DFT results

crystal & symmetry & system & functional & remark & result \\
\hline
Mg$_5$CdO$_6$ (magnesium cadmium oxide) & P4/mmm, no. 123 & - & revTPSS & doubtful: it includes the strain energy of another functional's geometry & energy of formation -2.43 eV/atom \\
AuK₃RbICl₂ & Pm, monoclinic & - & LDA & doubtful: it includes the strain energy of another functional's geometry & energy of formation -1.46 eV/atom \\
CuAl2-type FeGe$_2$ & - & -0.8% uniaxial strain parallel to [001] & PET-OMat-S (machine-learned potential) & - & energy relative to the unstrained cell 0.756 meV/atom; uniaxial stress, positive in tension -2.008 GPa \\
Ba$_4$AgAs (barium silver arsenide) & P2/m, no. 10 & - & rVV10 & - & lattice constant a 8.064 Å; lattice constant b 4.736 Å; lattice constant c 8.369 Å; density 4.031 g/cm³; mean distance to the nearest neighbour 3.272 Å; β of the conventional cell 109.3 ° \\
In$_3$GaP$_3$As & Amm2, no. 38 & - & HSE06 & - & energy of formation -0.37 eV/atom \\
MgCd7Te8 & P3m1 & - & PET-OMat-S (machine-learned potential) & - & volume 36.1 Å³/atom \\
PdCoO$_2$ delafossite & - & (10$\bar{1}$0) plane strained biaxially by -1.6% & OFR2 & - & density of states within about 0.2 eV of the Fermi level 0.131 states/eV per atom \\
Cs$_2$PdH$_6$ (cesium palladium hydride) & Fm$\bar{3}$m, no. 225 & - & LDA & without LO-TO splitting & top optical phonon 1970 cm-1 \\